{"compound": "ZrVTi2Ge2Si6", "space_group": "C2", "method": "r²SCAN", "avg. NN distance at the V site (10 neighbors) [angstrom]": 2.657}
{"compound": "W2V2Ge3Si5", "space_group": "Pm", "method": "r²SCAN", "avg. NN distance at the V site (10 neighbors) [angstrom]": 2.609}
{"compound": "W2VSi3", "space_group": "Cm", "method": "r²SCAN", "avg. NN distance at the V site (10 neighbors) [angstrom]": 2.683}
{"compound": "VTiGeSi3", "space_group": "C2", "method": "PBE", "avg. NN distance at the V site (10 neighbors) [angstrom]": 2.667}